Formula  System  Method  Remark  Result
a-InGaZnO (In:Ga:Zn = 3:1:1)  O vacancy holding one H (charge 0; as H on metal; the missing O was bonded to 3 In; nearest metals In at 2.0 Å, In at 2.1 Å, In at 2.1 Å, Ga at 3.5 Å and In at 3.8 Å)  r2SCAN  not checked against measurements; a learned potential made the glass; it may ionize in a larger cell; this form is never the stable one in HSE06  RMS field spread σB of the whole In, Ga and H EPR hyperfine pattern about its center of gravity 467.0 mT; standard deviation of the complete electron paramagnetic resonance line shape from hyperfine coupling to all indium, gallium and hydrogen nuclei but the single largest contributor 38.3 mT; participation ratio (PR) of the spin density as a fraction of a roughly 170-atom cell 0.042
a-InGaZnO (In:Ga:Zn = 1:1:4)  O vacancy with one H 3.6 Å away (charge 0; as H on metal; the missing O was bonded to 2 In and 2 Zn; the metals nearest to the vacant site are In at 1.9 Å, In at 2.2 Å, Zn at 2.3 Å, Zn at 2.5 Å and In at 3.5 Å)  LAK on r2SCAN geometries  not checked against measurements; a learned potential made the glass; it may ionize in a larger cell; this form is never the stable one in HSE06  RMS field spread σB of the whole In, Ga and H EPR hyperfine pattern about its center of gravity 264.7 mT; standard deviation of the complete electron paramagnetic resonance line shape from hyperfine coupling to all indium, gallium and hydrogen nuclei but the single largest contributor 97.6 mT; participation ratio (PR) of the spin density as a fraction of a roughly 160-atom cell 0.056
amorphous In-Ga-Zn oxide (In:Ga:Zn = 2:3:1)  O vacancy (charge +1)  r2SCAN  not checked against measurements; a learned potential made the glass; such forms are almost never the stable ones; some sites may ionize in a larger cell; some sites aren't minima in HSE06  square root of the second central moment of the full In, Ga and H EPR hyperfine pattern (mean over 28 sites) 217.7 mT; narrowest overall EPR linewidth (standard deviation) from In, Ga and H hyperfine interactions across 28 sites 11.5 mT; SD of the complete ESR hyperfine pattern from In, Ga and H (maximum of 28 sites) 684.0 mT; site-to-site scatter (1σ, 28 sites) in the standard deviation of the entire EPR pattern arising from In, Ga and H hyperfine interactions 195.7 mT
amorphous Ga-Zn oxide (Ga:Zn = 2:1)  O vacancy holding one H (charge 0; as H on metal; the missing O was bonded to 2 Ga and 1 Zn; nearest metals Ga at 1.8 Å, Ga at 1.9 Å, Zn at 3.3 Å, Ga at 3.3 Å and Ga at 3.3 Å)  LAK on r2SCAN geometries  not checked against measurements; a learned potential made the glass; the structure isn't a minimum in HSE06; it may ionize in a larger cell; this form is never the stable one in HSE06  RMS field spread σB of the whole In, Ga and H EPR hyperfine pattern about its center of gravity 131.9 mT; standard deviation of the complete electron paramagnetic resonance line shape from hyperfine coupling to all indium, gallium and hydrogen nuclei but the single largest contributor 2.4 mT; participation ratio (PR) of the spin density as a fraction of a roughly 170-atom cell 0.026
amorphous ternary oxide containing indium and gallium in a mole ratio of 1 to 2  O vacancy (charge +1; the missing O was bonded to 1 In and 2 Ga; nearest metals Ga at 2.0 Å, In at 2.0 Å, Ga at 2.5 Å, Ga at 3.0 Å and Ga at 3.4 Å)  r2SCAN  not checked against measurements; a learned potential made the glass; this form is never the stable one in HSE06  RMS field spread σB of the whole In, Ga and H EPR hyperfine pattern about its center of gravity 345.2 mT; standard deviation of the complete electron paramagnetic resonance line shape from hyperfine coupling to all indium, gallium and hydrogen nuclei but the single largest contributor 22.5 mT; participation ratio (PR) of the spin density as a fraction of a roughly 180-atom cell 0.041
amorphous ternary oxide containing gallium and zinc in a mole ratio of 5 to 1  O vacancy holding one H (charge 0; as H on metal; the missing O was bonded to 2 Ga and 1 Zn; nearest metals Ga at 1.6 Å, Zn at 2.1 Å, Ga at 2.8 Å, Ga at 3.1 Å and Ga at 3.2 Å)  HSE06 on r2SCAN geometries  not checked against measurements; a learned potential made the glass; this form is never the stable one in HSE06  RMS field spread σB of the whole In, Ga and H EPR hyperfine pattern about its center of gravity 163.3 mT; standard deviation of the complete electron paramagnetic resonance line shape from hyperfine coupling to all indium, gallium and hydrogen nuclei but the single largest contributor 7.0 mT; participation ratio (PR) of the spin density as a fraction of a roughly 170-atom cell 0.025
amorphous ternary oxide containing indium and gallium in a mole ratio of 1 to 5  O vacancy with one H 3.1 Å away (charge 0; as a hydroxyl; the missing O was bonded to 1 In and 2 Ga; the metals nearest to the vacant site are Ga at 1.5 Å, Ga at 1.5 Å, Ga at 3.0 Å, In at 3.0 Å and In at 3.4 Å)  r2SCAN  not checked against measurements; a learned potential made the glass; this form is never the stable one in HSE06  RMS field spread σB of the whole In, Ga and H EPR hyperfine pattern about its center of gravity 152.8 mT; standard deviation of the complete electron paramagnetic resonance line shape from hyperfine coupling to all indium, gallium and hydrogen nuclei but the single largest contributor 29.4 mT; participation ratio (PR) of the spin density as a fraction of a roughly 180-atom cell 0.021
a-InGaZnO (In:Ga:Zn = 1:1:2)  O vacancy with one H 2.1 Å away (charge 0; as H on metal; the missing O was bonded to 1 In, 1 Ga and 2 Zn; the metals nearest to the vacant site are Zn at 1.6 Å, Zn at 1.9 Å, In at 2.2 Å, Ga at 3.0 Å and Ga at 3.5 Å)  LAK on r2SCAN geometries  not checked against measurements; a learned potential made the glass; it may ionize in a larger cell; this form is never the stable one in HSE06  RMS field spread σB of the whole In, Ga and H EPR hyperfine pattern about its center of gravity 17.4 mT; standard deviation of the complete electron paramagnetic resonance line shape from hyperfine coupling to all indium, gallium and hydrogen nuclei but the single largest contributor 12.0 mT; participation ratio (PR) of the spin density as a fraction of a roughly 160-atom cell 0.069